First-principles data

Task: estimate the PBE result for MnFe (P4/mmm) (remark: doubtful).
Answer: D(E) averaged from about 0.2 eV below to about 0.2 eV above E_F 1.486 states/eV per atom and avg. Fermi velocity v_F 3.259 10⁵ m/s

Q: What does PBE give for a slab model of the (111) surface of Au (approximately 12 Å thick, with Fe on the outermost Au sites)?
A: The D(E) averaged from about 0.2 eV below to about 0.2 eV above E_F is 1.019 states/eV per atom, the near-E_F spin polarization is -68.54 % and the highest spin magnetic moment among all atomic sites is 3.026 μ_B.

Task: estimate the PBE result for HfWO4(100) (I-4m2) (film thickness 4.0 Å).
Answer: D(E) averaged from about 0.2 eV below to about 0.2 eV above E_F 0.537 states/eV per atom

Q: What does LDA give for Ti3NbN4 (R-3m)?
A: The D(E) averaged from about 0.2 eV below to about 0.2 eV above E_F is 0.422 states/eV per atom.

Task: estimate the optB86b-vdW result for ZrSe3 (P21/m).
Answer: D(E) averaged from about 0.2 eV below to about 0.2 eV above E_F 0.101 states/eV per atom

Task: estimate the WC result for Y2AlSnSi2 (C2/m).
Answer: D(E) averaged from about 0.2 eV below to about 0.2 eV above E_F 0.383 states/eV per atom

Task: estimate the LDA result for WMo (Cmmm).
Answer: D(E) averaged from about 0.2 eV below to about 0.2 eV above E_F 0.566 states/eV per atom

Q: What does r2SCAN give for ZrTiSi2(010) (Pmn2_1) (film thickness 20.3 Å)?
A: The D(E) averaged from about 0.2 eV below to about 0.2 eV above E_F is 0.436 states/eV per atom.